Calculated properties

1. ilmenite-type ZnSiO₃: DFT (LDA) (remark: doubtful: it includes the strain energy of another functional's geometry) formation energy -2.50 eV/atom [experiment: ZnSiO3 (phase not stated): formation enthalpy = -1262 kJ/mol]
2. TaAlCu4 in F-43m: DFT (LDA) (remark: doubtful: it includes the strain energy of another functional's geometry) formation energy 0.05 eV/atom